When the (001) surface of RuInO4 (P2/c) (10.4 Å film) is calculated with HSE06 (remark: not the ground state), the surface formation energy is 1.3 J/m². We ran r2SCAN on the ordered Sc₀.₅Al₀.₅N(11-20) surface (P3m1) (film 5.0 angstroms in thickness) and found that its theoretical E_g (direct) is 2.228 eV. When a Zr substitutional on Ca (Zr_{Ca}) in CaMgNi₂In₄ (Amm2) (1 in every 4 substituted) is calculated with PBEsol, the substitutional energy is 0.4 eV. When ThFe₂Ge₂ (I4/mmm) is calculated with r2SCAN-L, the D(E) averaged from about 0.2 eV below to about 0.2 eV above E_F is 0.658 states/eV per atom. We ran r2SCAN+SOC on the Ba₅Ca(010) surface (Amm2) (film 8.5 angstroms in thickness) (remark: doubtful: it includes the strain energy of another functional's geometry) and found that its surface formation energy is 0.3 J/m². We ran HSE06 on Ti₃MoRh₂ (P-3m1) and found that its theoretical electronic band gap is 0.0 eV. When ScInCS (P2/m) is calculated with r2SCAN, the volumetric mass density is 5.252 g/cm^3, the average nearest-neighbor distance ⟨d_NN⟩ is 2.416 angstrom, the mean bond length at the Sc site for 6-fold coordination is 2.539 angstrom and the mean bond length at the In site for 6-fold coordination is 2.541 angstrom. When the Sc₂MnRh₃(100) surface (Cmmm) (film 6.5 angstroms in thickness) is calculated with r2SCAN, the magnetization M is 0.8 μ_B/atom. When the SrSnS₂(010) surface (P2₁/m) (film 6.2 angstroms in thickness) is calculated with HSE12s (remark: doubtful: it includes the strain energy of another functional's geometry), the surface formation energy is 0.6 J/m². When Sn₆Te₂Se₃ (C2) is calculated with r2SCAN, the volume per atom is 29 Å3/atom. We ran PBEsol on a Sn substitutional on Ta (Sn_{Ta}) in TaCo₂Al (Fm-3m) (1 in every 8 substituted) and found that its D(E) averaged from about 0.4 eV below to about 0.4 eV above E_F is 0.592 states/eV per atom, its spin polarization near E_F is -6.11 %, its net spin magnetization integrated over the cell is 13.75 Bohr magnetons and its maximum atom-resolved spin moment is 0.964 Bohr magnetons. When the TiAl₂(100) surface (Pmmn) (film 7.7 angstroms in thickness) is calculated with r2SCAN, the theoretical electronic band gap is 0.0 eV.